DFT results

* (2×1)-reconstructed Si(100) with each dimer atom capped by a single Cl compared with amorphous HfO₂ bearing 6.7 OH/nm², initial uptake of MoO2Cl2 after the inhibitor butanethiol (100 Pa; a layer with a one-molecule gap in each cell wherever it stays), precursor at 10 Pa: transition-state theory on r2SCAN+rVV10 (no better than guessing on published processes) (remark: this method missed its lab check on sticking probabilities; first steps on ideal surfaces, not a film's selectivity; one patch of a glass that a learned potential made; the limits are for a further step that takes 1 s or no time; this approach missed its lab check on selectivity) lower limit of log10 of the uptake rate on Cl-terminated Si over that on HfO2 (250 °C) -14.1, upper limit of log10 of the uptake rate on Cl-terminated Si over that on HfO2 (250 °C) -7.6